ordered Sn0.5Si0.5STe0.75Se0.25, nanosheet by vdW-DF-C09 (remark: doubtful: it includes the strain energy of another functional's geometry) => formation energy per atom -0.2 eV per atom
AlIn2GaAs3P (Cm) by r2SCAN => formation energy per atom -0.5 eV per atom
Ba2O12PbSn4Sr (I4/mmm) by PBE => formation energy per atom -1.9 eV per atom
Sn2GeCSi4O16 (C2) by PBE => formation energy per atom -2.0 eV per atom